DFT results

Crystal, Space group, Functional, Softest optical mode frequency at q = 0 (negative if unstable) [cm^-1]
tetragonal RhCd3Cu4, I4/mmm, HSE, 66.03